Relaxed structures from a DFT study of these cases:
- a 2-atom Ni cluster on β-Si3N4(10-10) with 4.5 NH2 and 4.5 NH per nm²
- a single Ni adatom on β-Si3N4(10-10) with 4.5 NH2 and 4.5 NH per nm²
- a 3-atom Ni cluster on β-Si3N4(10-10) with 4.5 NH2 and 4.5 NH per nm²
- a 4-atom Ni cluster on β-Si3N4(10-10) with 4.5 NH2 and 4.5 NH per nm²
- a 5-atom Ni cluster on β-Si3N4(10-10) with 4.5 NH2 and 4.5 NH per nm²
- a 6-atom Ni cluster on β-Si3N4(10-10) with 4.5 NH2 and 4.5 NH per nm²

They can include metastable forms and reference structures, such as a clean host or a free molecule. Learned potentials proposed many of the starting structures, and made any amorphous part.

A slab (H30N54NiSi36), relaxed in r2SCAN+rVV10 with the first 48 atoms held:
121
Lattice="11.5584 0 0 -1.5723 11.451 0 0 0 27.6" pbc="T T F"
H 10.956 0.417 2
H 8.768 2.326 2
H 6.58 4.234 2
H 4.391 6.142 2
H 2.203 8.051 2
H 0.014 9.96 2
H 4.838 0.961 3.159
H 2.649 2.87 3.159
H 0.461 4.778 3.159
H 9.831 6.686 3.159
H 7.642 8.595 3.159
H 5.454 10.504 3.159
Si 10.872 0.317 3.477
Si 8.683 2.225 3.477
Si 6.495 4.134 3.477
Si 4.306 6.042 3.477
Si 2.118 7.951 3.477
Si -0.071 9.859 3.477
N 5.232 0.477 3.956
N 9.247 0.663 3.975
N 3.044 2.386 3.956
N 7.058 2.571 3.975
N 0.855 4.294 3.956
N 4.87 4.48 3.975
N 10.225 6.203 3.956
N 2.681 6.388 3.975
N 8.037 8.111 3.956
N 0.493 8.297 3.975
N 5.848 10.02 3.956
N 9.863 10.205 3.975
N 0.355 1.511 4.179
N 9.725 3.42 4.179
N 7.536 5.328 4.179
N 5.348 7.237 4.179
N 3.159 9.145 4.179
N 0.971 11.054 4.179
Si 1.998 1.186 4.629
Si -0.19 3.095 4.629
Si 9.18 5.004 4.629
Si 6.991 6.912 4.629
Si 4.803 8.82 4.629
Si 2.614 10.729 4.629
Si 6.138 1.516 4.997
Si 3.95 3.425 4.997
Si 1.761 5.333 4.997
Si -0.427 7.242 4.997
Si 8.943 9.15 4.997
Si 6.754 11.059 4.997
N 7.24 0.573 5.927
N 5.024 2.487 5.906
N 2.88 4.424 5.944
N 0.689 6.328 5.944
N 10.062 8.237 5.942
N 7.87 10.128 5.922
N 2.119 1.275 6.363
N -0.074 3.177 6.371
N 9.3 5.08 6.374
N 7.125 6.994 6.371
N 4.956 8.952 6.38
N 2.764 10.839 6.369
Si 3.274 0.39 7.313
Si 1.077 2.286 7.321
Si 10.441 4.186 7.334
Si 8.264 6.099 7.334
Si 6.08 8.019 7.316
Si 3.893 9.958 7.345
Si 7.45 0.81 7.64
Si 5.219 2.698 7.595
Si 8.056 10.311 7.623
Si 3.03 4.585 7.664
Si 0.84 6.487 7.665
Si 10.22 8.398 7.661
N 6.909 2.478 7.781
N 9.121 0.459 7.982
N 4.682 4.27 8.115
N 2.481 6.165 8.13
N 0.297 8.072 8.13
N 9.681 9.986 8.115
N 4.228 1.464 8.256
N 1.997 3.37 8.288
N -0.207 5.28 8.297
N 9.165 7.2 8.3
N 6.989 9.123 8.297
N 0.213 1.278 8.443
N 5.202 6.996 8.411
N 3.005 8.897 8.392
N 0.826 10.814 8.406
N 4.858 11.017 8.408
N 9.572 3.175 8.481
N 7.407 5.093 8.485
Si 7.893 3.452 8.782
Si 10.113 1.561 8.852
Si 5.746 5.411 8.871
Si 3.557 7.317 8.855
Si 1.373 9.225 8.857
H 5.511 10.357 8.852
Si -0.811 11.133 8.867
H 4.394 1.206 9.224
H 2.194 3.041 9.222
H 0.031 4.929 9.214
H 9.444 6.817 9.193
H 7.333 8.703 9.151
Ni 6.77 1.056 9.805
N 7.427 2.812 10.398
N 9.91 1.14 10.509
N 5.678 5.117 10.58
N 3.489 7.025 10.558
N 1.313 8.935 10.56
N -0.881 10.821 10.567
H 8.962 0.852 10.764
H 6.65 3.389 10.757
H 2.572 7.256 10.93
H 0.402 9.165 10.947
H 9.767 11.065 10.943
H 4.76 5.325 10.962
H 8.166 2.834 11.095
H 6.356 5.662 11.101
H 4.175 7.555 11.085
H 2.018 9.444 11.081
H -0.173 11.311 11.102
H 10.354 1.676 11.242

A slab (H30N54NiSi36, net moment 2 μB), relaxed in r2SCAN+rVV10 with the first 48 atoms held:
121
Lattice="11.5584 0 0 -1.5723 11.451 0 0 0 27.6" pbc="T T F"
H 10.956 0.417 2
H 8.768 2.326 2
H 6.58 4.234 2
H 4.391 6.142 2
H 2.203 8.051 2
H 0.014 9.96 2
H 4.838 0.961 3.159
H 2.649 2.87 3.159
H 0.461 4.778 3.159
H 9.831 6.686 3.159
H 7.642 8.595 3.159
H 5.454 10.504 3.159
Si 10.872 0.317 3.477
Si 8.683 2.225 3.477
Si 6.495 4.134 3.477
Si 4.306 6.042 3.477
Si 2.118 7.951 3.477
Si -0.071 9.859 3.477
N 5.232 0.477 3.956
N 9.247 0.663 3.975
N 3.044 2.386 3.956
N 7.058 2.571 3.975
N 0.855 4.294 3.956
N 4.87 4.48 3.975
N 10.225 6.203 3.956
N 2.681 6.388 3.975
N 8.037 8.111 3.956
N 0.493 8.297 3.975
N 5.848 10.02 3.956
N 9.863 10.205 3.975
N 0.355 1.511 4.179
N 9.725 3.42 4.179
N 7.536 5.328 4.179
N 5.348 7.237 4.179
N 3.159 9.145 4.179
N 0.971 11.054 4.179
Si 1.998 1.186 4.629
Si -0.19 3.095 4.629
Si 9.18 5.004 4.629
Si 6.991 6.912 4.629
Si 4.803 8.82 4.629
Si 2.614 10.729 4.629
Si 6.138 1.516 4.997
Si 3.95 3.425 4.997
Si 1.761 5.333 4.997
Si -0.427 7.242 4.997
Si 8.943 9.15 4.997
Si 6.754 11.059 4.997
N 7.256 0.601 5.949
N 5.062 2.508 5.944
N 2.874 4.417 5.945
N 0.683 6.317 5.939
N 10.059 8.24 5.95
N 7.88 10.151 5.96
N 9.297 5.089 6.349
N 2.127 1.272 6.357
N -0.061 3.19 6.353
N 7.096 6.986 6.35
N 4.918 8.9 6.357
N 2.739 10.812 6.359
Si 3.252 0.359 7.306
Si 1.065 2.28 7.299
Si 10.426 4.183 7.301
Si 8.222 6.067 7.298
Si 6.037 7.976 7.307
Si 3.859 9.894 7.313
Si 7.372 0.735 7.678
Si 5.186 2.646 7.671
Si 3.002 4.555 7.672
Si 0.82 6.454 7.661
Si 10.181 8.336 7.679
Si 7.97 10.266 7.693
N 6.821 2.312 8.142
N 4.633 4.22 8.144
N 2.454 6.136 8.138
N 0.27 8.033 8.108
N 9.007 0.398 8.181
N 9.613 9.912 8.241
N 0.154 1.228 8.342
N 4.147 1.43 8.305
N 1.969 3.336 8.298
N -0.216 5.246 8.274
N 9.133 7.136 8.262
N 6.927 9.059 8.292
N 4.755 10.977 8.303
N 9.528 3.146 8.359
N 7.334 5.042 8.371
N 5.151 6.95 8.382
N 2.967 8.87 8.395
N 0.781 10.765 8.373
Si 10.086 1.58 8.834
Si 7.897 3.471 8.848
Si 1.326 9.177 8.836
Si -0.83 11.139 8.829
Si 5.709 5.375 8.855
Si 3.526 7.286 8.86
H 4.499 0.994 9.147
H 2.29 2.919 9.161
H -0.118 5.002 9.248
H 7.129 8.754 9.243
H 5.064 10.568 9.175
H 9.103 7.023 9.272
Ni 9.435 9.303 10.372
N 1.178 8.868 10.523
N 10.106 1.414 10.562
N 7.841 3.2 10.551
N 5.663 5.109 10.561
N 3.478 7.022 10.566
N -0.981 10.962 10.568
H 6.926 3.441 10.924
H 0.241 8.653 10.863
H 11.482 0.182 10.964
H 9.17 1.454 10.954
H 10.632 2.162 11.004
H 4.75 5.328 10.95
H 2.578 7.273 10.961
H 8.53 3.723 11.078
H 6.358 5.638 11.076
H 4.203 7.505 11.084
H -0.131 10.887 11.107
H 1.705 9.404 11.198

A slab (H30N54NiSi36), relaxed in r2SCAN+rVV10 with the first 48 atoms held:
121
Lattice="11.5584 0 0 -1.5723 11.451 0 0 0 27.6" pbc="T T F"
H 10.956 0.417 2
H 8.768 2.326 2
H 6.58 4.234 2
H 4.391 6.142 2
H 2.203 8.051 2
H 0.014 9.96 2
H 4.838 0.961 3.159
H 2.649 2.87 3.159
H 0.461 4.778 3.159
H 9.831 6.686 3.159
H 7.642 8.595 3.159
H 5.454 10.504 3.159
Si 10.872 0.317 3.477
Si 8.683 2.225 3.477
Si 6.495 4.134 3.477
Si 4.306 6.042 3.477
Si 2.118 7.951 3.477
Si -0.071 9.859 3.477
N 5.232 0.477 3.956
N 9.247 0.663 3.975
N 3.044 2.386 3.956
N 7.058 2.571 3.975
N 0.855 4.294 3.956
N 4.87 4.48 3.975
N 10.225 6.203 3.956
N 2.681 6.388 3.975
N 8.037 8.111 3.956
N 0.493 8.297 3.975
N 5.848 10.02 3.956
N 9.863 10.205 3.975
N 0.355 1.511 4.179
N 9.725 3.42 4.179
N 7.536 5.328 4.179
N 5.348 7.237 4.179
N 3.159 9.145 4.179
N 0.971 11.054 4.179
Si 1.998 1.186 4.629
Si -0.19 3.095 4.629
Si 9.18 5.004 4.629
Si 6.991 6.912 4.629
Si 4.803 8.82 4.629
Si 2.614 10.729 4.629
Si 6.138 1.516 4.997
Si 3.95 3.425 4.997
Si 1.761 5.333 4.997
Si -0.427 7.242 4.997
Si 8.943 9.15 4.997
Si 6.754 11.059 4.997
N 7.256 0.596 5.946
N 2.876 4.409 5.944
N 5.062 2.497 5.96
N 0.69 6.325 5.958
N 10.07 8.229 5.965
N 7.864 10.128 5.951
N 2.131 1.336 6.346
N 4.92 8.923 6.34
N 2.748 10.862 6.34
N -0.096 3.205 6.353
N 9.267 5.096 6.358
N 7.083 6.999 6.358
Si 3.205 0.328 7.284
Si 1.004 2.245 7.285
Si 10.373 4.154 7.307
Si 8.188 6.059 7.31
Si 5.995 7.964 7.298
Si 3.835 9.894 7.284
Si 7.344 0.691 7.679
Si 5.167 2.593 7.694
Si 2.964 4.5 7.667
Si 0.769 6.424 7.697
Si 10.155 8.325 7.709
Si 7.926 10.221 7.687
N 0.558 10.667 8.046
N 8.965 0.35 8.168
N 6.783 2.257 8.169
N 4.588 4.161 8.161
N 2.387 6.038 8.173
N 2.9 8.753 8.174
N 9.526 9.861 8.203
N 0.079 1.192 8.29
N 9.466 3.106 8.344
N 1.929 3.277 8.317
N -0.27 5.201 8.323
N 5.082 6.91 8.332
N 9.114 7.096 8.324
N 0.233 7.984 8.268
N 6.898 8.999 8.325
N 4.744 10.927 8.298
N 4.05 1.42 8.403
N 7.278 5.012 8.354
Si 1.345 9.275 8.713
Si 10.035 1.532 8.83
H 3.314 2.027 8.805
Si 7.848 3.44 8.846
Si 5.655 5.346 8.837
Si 3.452 7.241 8.768
Si -0.945 11.065 8.755
H 1.391 3.622 9.104
H 10.734 5.543 9.099
H 8.577 7.433 9.114
H 6.376 9.314 9.132
H 4.294 11.123 9.218
Ni 2.359 11.38 9.655
N 1.691 9.707 10.401
N 10.041 1.291 10.538
N 5.613 5.122 10.549
N 3.328 7.08 10.485
N -0.836 10.873 10.472
N 7.817 3.189 10.553
H 2.37 9.096 10.841
H 1.368 0.104 10.888
H 2.456 6.812 10.914
H 9.812 10.989 10.905
H 9.148 1.536 10.956
H 10.774 1.783 11.034
H 6.897 3.344 10.951
H 4.709 5.336 10.952
H 0.872 9.826 10.993
H 8.488 3.738 11.077
H 6.322 5.631 11.061
H 3.926 7.586 11.121

A slab (H30N54NiSi36), relaxed in r2SCAN+rVV10 with the first 48 atoms held:
121
Lattice="11.5584 0 0 -1.5723 11.451 0 0 0 27.6" pbc="T T F"
H 10.956 0.417 2
H 8.768 2.326 2
H 6.58 4.234 2
H 4.391 6.142 2
H 2.203 8.051 2
H 0.014 9.96 2
H 4.838 0.961 3.159
H 2.649 2.87 3.159
H 0.461 4.778 3.159
H 9.831 6.686 3.159
H 7.642 8.595 3.159
H 5.454 10.504 3.159
Si 10.872 0.317 3.477
Si 8.683 2.225 3.477
Si 6.495 4.134 3.477
Si 4.306 6.042 3.477
Si 2.118 7.951 3.477
Si -0.071 9.859 3.477
N 5.232 0.477 3.956
N 9.247 0.663 3.975
N 3.044 2.386 3.956
N 7.058 2.571 3.975
N 0.855 4.294 3.956
N 4.87 4.48 3.975
N 10.225 6.203 3.956
N 2.681 6.388 3.975
N 8.037 8.111 3.956
N 0.493 8.297 3.975
N 5.848 10.02 3.956
N 9.863 10.205 3.975
N 0.355 1.511 4.179
N 9.725 3.42 4.179
N 7.536 5.328 4.179
N 5.348 7.237 4.179
N 3.159 9.145 4.179
N 0.971 11.054 4.179
Si 1.998 1.186 4.629
Si -0.19 3.095 4.629
Si 9.18 5.004 4.629
Si 6.991 6.912 4.629
Si 4.803 8.82 4.629
Si 2.614 10.729 4.629
Si 6.138 1.516 4.997
Si 3.95 3.425 4.997
Si 1.761 5.333 4.997
Si -0.427 7.242 4.997
Si 8.943 9.15 4.997
Si 6.754 11.059 4.997
N 5.067 2.51 5.947
N 7.867 10.138 5.945
N 7.247 0.591 5.961
N 2.869 4.407 5.953
N 0.685 6.33 5.967
N 10.062 8.231 5.96
N 2.111 1.301 6.337
N 4.954 8.947 6.346
N 2.755 10.859 6.338
N -0.092 3.185 6.352
N 9.276 5.083 6.355
N 7.103 6.995 6.354
Si 3.211 0.352 7.281
Si 1.004 2.234 7.289
Si 10.377 4.147 7.304
Si 8.196 6.053 7.307
Si 6.008 7.963 7.286
Si 3.81 9.882 7.282
Si 7.337 0.701 7.695
Si 5.155 2.594 7.68
Si 2.952 4.466 7.688
Si 0.772 6.42 7.712
Si 10.16 8.32 7.701
Si 7.958 10.229 7.669
N 2.852 8.681 8.062
N 0.625 10.719 8.149
N 8.965 0.336 8.17
N 6.784 2.257 8.173
N 4.591 4.152 8.186
N 2.384 6.004 8.206
N 9.56 9.868 8.183
N 0.068 1.188 8.301
N 4.103 1.401 8.295
N 9.457 3.104 8.338
N 1.897 3.272 8.318
N -0.297 5.217 8.313
N 5.084 6.914 8.307
N 9.091 7.118 8.318
N 0.222 7.993 8.276
N 6.893 9.028 8.317
N 7.272 5.019 8.351
N 4.766 10.874 8.403
Si 1.356 9.267 8.723
Si 10.016 1.55 8.833
Si 5.637 5.365 8.822
Si 3.437 7.237 8.755
H 5.471 10.23 8.802
Si -0.934 11.088 8.771
Si 7.836 3.462 8.855
H 9.453 6.655 9.142
H 7.314 8.539 9.099
H 4.351 0.989 9.221
H 2.235 2.818 9.156
H 0.015 4.792 9.177
Ni 3.304 10.567 9.658
N 1.705 9.73 10.4
N 5.507 5.31 10.548
N 3.179 7.311 10.463
N -0.936 11.045 10.502
N 9.93 1.519 10.556
N 7.735 3.427 10.578
H 0.994 10.364 10.772
H 0.216 0.417 10.923
H 7.178 4.2 10.934
H -1.321 10.221 10.943
H 9.499 0.712 10.986
H 9.533 2.362 10.958
H 7.374 2.569 10.974
H 4.918 4.608 10.969
H 5.429 6.184 11.042
H 3.126 6.432 10.955
H 3.748 7.978 10.974
H 1.895 8.976 11.051

A slab (H30N54NiSi36), relaxed in PBEsol with the first 48 atoms held:
121
Lattice="11.5584 0 0 -1.5723 11.451 0 0 0 27.6" pbc="T T F"
H 10.956 0.417 2
H 8.768 2.326 2
H 6.58 4.234 2
H 4.391 6.142 2
H 2.203 8.051 2
H 0.014 9.96 2
H 4.838 0.961 3.159
H 2.649 2.87 3.159
H 0.461 4.778 3.159
H 9.831 6.686 3.159
H 7.642 8.595 3.159
H 5.454 10.504 3.159
Si 10.872 0.317 3.477
Si 8.683 2.225 3.477
Si 6.495 4.134 3.477
Si 4.306 6.042 3.477
Si 2.118 7.951 3.477
Si -0.071 9.859 3.477
N 5.232 0.477 3.956
N 9.247 0.663 3.975
N 3.044 2.386 3.956
N 7.058 2.571 3.975
N 0.855 4.294 3.956
N 4.87 4.48 3.975
N 10.225 6.203 3.956
N 2.681 6.388 3.975
N 8.037 8.111 3.956
N 0.493 8.297 3.975
N 5.848 10.02 3.956
N 9.863 10.205 3.975
N 0.355 1.511 4.179
N 9.725 3.42 4.179
N 7.536 5.328 4.179
N 5.348 7.237 4.179
N 3.159 9.145 4.179
N 0.971 11.054 4.179
Si 1.998 1.186 4.629
Si -0.19 3.095 4.629
Si 9.18 5.004 4.629
Si 6.991 6.912 4.629
Si 4.803 8.82 4.629
Si 2.614 10.729 4.629
Si 6.138 1.516 4.997
Si 3.95 3.425 4.997
Si 1.761 5.333 4.997
Si -0.427 7.242 4.997
Si 8.943 9.15 4.997
Si 6.754 11.059 4.997
N 7.258 0.598 5.956
N 5.064 2.5 5.969
N 2.88 4.413 5.95
N 0.694 6.328 5.965
N 10.073 8.233 5.971
N 7.868 10.131 5.959
N 4.923 8.93 6.347
N 2.753 10.868 6.343
N 2.138 1.343 6.35
N -0.092 3.212 6.359
N 9.271 5.1 6.364
N 7.084 7.001 6.364
Si 3.209 0.33 7.299
Si 1.008 2.248 7.292
Si 10.377 4.159 7.319
Si 8.193 6.064 7.322
Si 5.996 7.968 7.309
Si 3.836 9.903 7.299
Si 7.343 0.69 7.695
Si 5.166 2.591 7.71
Si 2.967 4.501 7.678
Si 0.769 6.424 7.709
Si 10.158 8.326 7.721
Si 7.925 10.219 7.701
N 0.538 10.657 8.027
N 8.965 0.349 8.189
N 6.784 2.256 8.195
N 4.591 4.163 8.18
N 2.385 6.034 8.2
N 2.902 8.749 8.184
N 9.521 9.857 8.234
N 0.078 1.196 8.299
N 1.928 3.279 8.345
N 0.234 7.984 8.285
N 4.749 10.921 8.334
N 4.033 1.435 8.432
N 9.467 3.109 8.36
N 7.282 5.016 8.373
N -0.276 5.207 8.356
N 5.083 6.913 8.353
N 9.112 7.099 8.355
N 6.896 8.996 8.357
Si 1.347 9.284 8.718
H 3.272 2.07 8.792
Si 3.452 7.243 8.795
Si -0.944 11.07 8.775
Si 10.036 1.535 8.852
Si 7.85 3.443 8.874
Si 5.658 5.348 8.863
H 1.334 3.683 9.077
H 10.657 5.623 9.056
H 8.509 7.507 9.079
H 6.305 9.379 9.101
H 4.235 11.156 9.229
Ni 2.34 11.372 9.612
N 1.682 9.741 10.408
N 3.324 7.085 10.521
N -0.818 10.919 10.504
N 10.035 1.303 10.572
N 7.818 3.202 10.591
N 5.614 5.127 10.584
H 1.417 0.168 10.868
H 2.447 6.79 10.943
H 2.336 9.101 10.871
H 9.821 11.107 10.929
H 9.12 1.577 10.961
H 6.884 3.41 10.97
H 4.697 5.386 10.964
H 0.826 9.884 10.97
H 10.756 1.843 11.056
H 8.497 3.777 11.097
H 6.325 5.669 11.08
H 3.907 7.62 11.163

A slab (H30N54NiSi36), relaxed in rev-vdW-DF2 with the first 48 atoms held:
121
Lattice="11.5584 0 0 -1.5723 11.451 0 0 0 27.6" pbc="T T F"
H 10.956 0.417 2
H 8.768 2.326 2
H 6.58 4.234 2
H 4.391 6.142 2
H 2.203 8.051 2
H 0.014 9.96 2
H 4.838 0.961 3.159
H 2.649 2.87 3.159
H 0.461 4.778 3.159
H 9.831 6.686 3.159
H 7.642 8.595 3.159
H 5.454 10.504 3.159
Si 10.872 0.317 3.477
Si 8.683 2.225 3.477
Si 6.495 4.134 3.477
Si 4.306 6.042 3.477
Si 2.118 7.951 3.477
Si -0.071 9.859 3.477
N 5.232 0.477 3.956
N 9.247 0.663 3.975
N 3.044 2.386 3.956
N 7.058 2.571 3.975
N 0.855 4.294 3.956
N 4.87 4.48 3.975
N 10.225 6.203 3.956
N 2.681 6.388 3.975
N 8.037 8.111 3.956
N 0.493 8.297 3.975
N 5.848 10.02 3.956
N 9.863 10.205 3.975
N 0.355 1.511 4.179
N 9.725 3.42 4.179
N 7.536 5.328 4.179
N 5.348 7.237 4.179
N 3.159 9.145 4.179
N 0.971 11.054 4.179
Si 1.998 1.186 4.629
Si -0.19 3.095 4.629
Si 9.18 5.004 4.629
Si 6.991 6.912 4.629
Si 4.803 8.82 4.629
Si 2.614 10.729 4.629
Si 6.138 1.516 4.997
Si 3.95 3.425 4.997
Si 1.761 5.333 4.997
Si -0.427 7.242 4.997
Si 8.943 9.15 4.997
Si 6.754 11.059 4.997
N 7.258 0.598 5.956
N 5.062 2.498 5.972
N 2.878 4.411 5.953
N 0.691 6.326 5.969
N 10.072 8.231 5.976
N 7.865 10.129 5.962
N 4.921 8.922 6.35
N 2.751 10.864 6.35
N 2.132 1.34 6.355
N -0.098 3.204 6.363
N 9.266 5.094 6.368
N 7.081 6.997 6.368
Si 3.213 0.339 7.303
Si 1.009 2.252 7.305
Si 10.378 4.16 7.328
Si 8.194 6.064 7.332
Si 6 7.969 7.319
Si 3.843 9.903 7.304
Si 7.354 0.703 7.696
Si 5.175 2.602 7.715
Si 2.974 4.511 7.684
Si 0.777 6.436 7.716
Si 10.165 8.335 7.729
Si 7.934 10.232 7.706
N 0.571 10.681 8.086
N 8.978 0.366 8.189
N 6.797 2.273 8.192
N 4.601 4.176 8.182
N 2.398 6.052 8.195
N 2.915 8.77 8.222
N 9.537 9.874 8.227
N 0.094 1.209 8.34
N 1.938 3.285 8.345
N 0.244 7.997 8.298
N 4.754 10.937 8.324
N 4.054 1.426 8.438
N 9.479 3.122 8.396
N 7.292 5.029 8.407
N -0.261 5.207 8.353
N 5.095 6.926 8.385
N 9.123 7.102 8.353
N 6.906 9.006 8.354
H 3.307 2.042 8.835
Si 3.46 7.253 8.818
Si 1.357 9.29 8.767
Si -0.934 11.076 8.804
Si 10.044 1.543 8.881
Si 7.857 3.452 8.899
Si 5.663 5.356 8.888
H 1.39 3.636 9.135
H 10.732 5.556 9.131
H 8.581 7.44 9.151
H 6.381 9.317 9.172
H 4.313 11.12 9.26
Ni 2.379 11.399 9.726
N 3.313 7.067 10.541
N 1.697 9.72 10.468
N -0.841 10.867 10.53
N 10.03 1.279 10.597
N 7.808 3.18 10.613
N 5.603 5.111 10.607
H 2.369 9.094 10.917
H 1.353 0.112 10.961
H 9.119 1.524 11.002
H 6.872 3.336 10.999
H 4.682 5.322 10.998
H 2.43 6.779 10.954
H 9.789 10.974 10.953
H 10.756 1.781 11.113
H 6.304 5.631 11.137
H 0.859 9.836 11.052
H 8.473 3.738 11.152
H 3.901 7.575 11.199

A slab (H30N54Ni2Si36, net moment 2 μB), relaxed in r2SCAN+rVV10 with the first 48 atoms held:
122
Lattice="11.5584 0 0 -1.5723 11.451 0 0 0 27.6" pbc="T T F"
H 10.956 0.417 2
H 8.768 2.326 2
H 6.58 4.234 2
H 4.391 6.142 2
H 2.203 8.051 2
H 0.014 9.96 2
H 4.838 0.961 3.159
H 2.649 2.87 3.159
H 0.461 4.778 3.159
H 9.831 6.686 3.159
H 7.642 8.595 3.159
H 5.454 10.504 3.159
Si 10.872 0.317 3.477
Si 8.683 2.225 3.477
Si 6.495 4.134 3.477
Si 4.306 6.042 3.477
Si 2.118 7.951 3.477
Si -0.071 9.859 3.477
N 5.232 0.477 3.956
N 9.247 0.663 3.975
N 3.044 2.386 3.956
N 7.058 2.571 3.975
N 0.855 4.294 3.956
N 4.87 4.48 3.975
N 10.225 6.203 3.956
N 2.681 6.388 3.975
N 8.037 8.111 3.956
N 0.493 8.297 3.975
N 5.848 10.02 3.956
N 9.863 10.205 3.975
N 0.355 1.511 4.179
N 9.725 3.42 4.179
N 7.536 5.328 4.179
N 5.348 7.237 4.179
N 3.159 9.145 4.179
N 0.971 11.054 4.179
Si 1.998 1.186 4.629
Si -0.19 3.095 4.629
Si 9.18 5.004 4.629
Si 6.991 6.912 4.629
Si 4.803 8.82 4.629
Si 2.614 10.729 4.629
Si 6.138 1.516 4.997
Si 3.95 3.425 4.997
Si 1.761 5.333 4.997
Si -0.427 7.242 4.997
Si 8.943 9.15 4.997
Si 6.754 11.059 4.997
N 7.25 0.596 5.949
N 0.683 6.324 5.947
N 10.054 8.225 5.941
N 7.87 10.143 5.932
N 5.07 2.514 5.958
N 2.881 4.419 5.953
N 2.105 1.267 6.36
N -0.074 3.173 6.36
N 9.301 5.085 6.357
N 7.116 7.009 6.358
N 4.923 8.927 6.354
N 2.72 10.815 6.357
Si 3.228 0.353 7.316
Si 1.045 2.259 7.321
Si 10.422 4.167 7.315
Si 8.236 6.075 7.301
Si 6.021 7.99 7.291
Si 3.842 9.899 7.31
Si 8.003 10.282 7.645
Si 7.377 0.724 7.674
Si 5.197 2.638 7.692
Si 3.005 4.55 7.686
Si 0.808 6.46 7.675
Si 10.201 8.367 7.659
N 9.018 0.386 8.125
N 2.436 6.125 8.149
N 9.632 9.941 8.098
N 6.838 2.294 8.178
N 4.644 4.213 8.198
N 0.263 8.045 8.15
N 4.152 1.421 8.293
N 1.956 3.338 8.296
N -0.249 5.26 8.291
N 5.11 6.945 8.312
N 9.124 7.176 8.287
N 7.011 9.012 8.328
N 4.795 10.939 8.284
N 0.153 1.238 8.418
N 9.53 3.135 8.391
N 7.334 5.048 8.36
N 2.949 8.869 8.368
N 0.758 10.789 8.402
H 7.722 8.332 8.668
Si 5.715 5.424 8.847
Si 3.502 7.295 8.849
Si 10.059 1.556 8.859
Si 7.89 3.49 8.863
Si 1.33 9.211 8.876
Si -0.885 11.094 8.855
H 4.31 1.118 9.243
H 2.173 2.996 9.221
H -0.048 4.938 9.227
H 9.273 6.882 9.245
H 4.856 10.695 9.271
Ni 6.522 9.134 10.272
N 9.743 1.349 10.54
N 3.467 7.029 10.547
N -1.069 10.726 10.525
N 7.696 3.457 10.581
N 5.719 5.445 10.611
N 1.31 8.969 10.579
H 9.526 0.406 10.845
H 9.614 10.305 10.813
H 8.038 2.584 10.972
H 8.198 4.211 11.043
H 6.152 4.587 10.964
H 4.762 5.55 10.957
H 2.554 7.198 10.953
H 0.45 9.293 11.008
H 4.169 7.578 11.052
H 2.104 9.357 11.074
H 10.34 1.799 11.219
Ni 6.626 7.111 11.183
H -0.729 11.358 11.235

A slab (H30N54Ni2Si36, net moment 2 μB), relaxed in r2SCAN+rVV10 with the first 48 atoms held:
122
Lattice="11.5584 0 0 -1.5723 11.451 0 0 0 27.6" pbc="T T F"
H 10.956 0.417 2
H 8.768 2.326 2
H 6.58 4.234 2
H 4.391 6.142 2
H 2.203 8.051 2
H 0.014 9.96 2
H 4.838 0.961 3.159
H 2.649 2.87 3.159
H 0.461 4.778 3.159
H 9.831 6.686 3.159
H 7.642 8.595 3.159
H 5.454 10.504 3.159
Si 10.872 0.317 3.477
Si 8.683 2.225 3.477
Si 6.495 4.134 3.477
Si 4.306 6.042 3.477
Si 2.118 7.951 3.477
Si -0.071 9.859 3.477
N 5.232 0.477 3.956
N 9.247 0.663 3.975
N 3.044 2.386 3.956
N 7.058 2.571 3.975
N 0.855 4.294 3.956
N 4.87 4.48 3.975
N 10.225 6.203 3.956
N 2.681 6.388 3.975
N 8.037 8.111 3.956
N 0.493 8.297 3.975
N 5.848 10.02 3.956
N 9.863 10.205 3.975
N 0.355 1.511 4.179
N 9.725 3.42 4.179
N 7.536 5.328 4.179
N 5.348 7.237 4.179
N 3.159 9.145 4.179
N 0.971 11.054 4.179
Si 1.998 1.186 4.629
Si -0.19 3.095 4.629
Si 9.18 5.004 4.629
Si 6.991 6.912 4.629
Si 4.803 8.82 4.629
Si 2.614 10.729 4.629
Si 6.138 1.516 4.997
Si 3.95 3.425 4.997
Si 1.761 5.333 4.997
Si -0.427 7.242 4.997
Si 8.943 9.15 4.997
Si 6.754 11.059 4.997
N 7.255 0.599 5.942
N 5.062 2.505 5.947
N 0.684 6.317 5.943
N 10.05 8.23 5.947
N 7.871 10.148 5.949
N 2.878 4.409 5.951
N -0.073 3.181 6.347
N 9.29 5.095 6.346
N 2.123 1.284 6.357
N 7.116 7.009 6.356
N 4.925 8.916 6.358
N 2.739 10.824 6.358
Si 3.243 0.362 7.31
Si 1.061 2.28 7.304
Si 10.429 4.188 7.285
Si 8.238 6.09 7.303
Si 6.042 7.994 7.304
Si 3.852 9.901 7.313
Si 7.374 0.724 7.664
Si 5.185 2.645 7.671
Si 3.001 4.553 7.682
Si 0.807 6.443 7.672
Si 10.178 8.35 7.673
Si 7.992 10.268 7.676
N 6.827 2.302 8.124
N 2.447 6.131 8.146
N 0.253 8.026 8.138
N 9.011 0.394 8.174
N 4.643 4.221 8.171
N 9.626 9.931 8.164
N 4.162 1.426 8.276
N 9.506 3.133 8.314
N 1.96 3.345 8.287
N -0.237 5.244 8.271
N 9.129 7.154 8.312
N 6.95 9.06 8.308
N 4.78 10.959 8.298
N 0.161 1.236 8.367
N 7.337 5.055 8.365
N 5.147 6.965 8.367
N 2.957 8.875 8.39
N 0.778 10.781 8.391
Si 10.091 1.588 8.807
Si 7.884 3.486 8.789
Si 5.71 5.399 8.85
Si 1.316 9.187 8.843
Si -0.863 11.111 8.835
Si 3.515 7.29 8.851
H 7.335 8.585 9.114
H 5.133 10.509 9.131
H 9.406 6.744 9.202
H 4.203 1.222 9.262
H 1.705 3.387 9.264
H -0.343 5.133 9.291
N 7.855 3.318 10.543
N 3.477 6.994 10.549
N 1.177 8.873 10.524
N 10.062 1.631 10.571
N 5.746 5.219 10.572
N -1.047 10.997 10.557
H 7.568 2.391 10.846
H 10.875 1.118 10.917
Ni 9.827 3.683 10.884
H 7.142 3.953 10.916
H 2.552 7.105 10.945
H 0.34 8.444 10.887
H 10.134 10.128 10.902
H 9.262 1.176 10.999
H 4.833 5.361 10.991
H 6.391 5.867 11.016
H 4.125 7.547 11.099
H -0.234 11.233 11.108
H 1.663 9.406 11.227
Ni 10.802 5.379 11.723
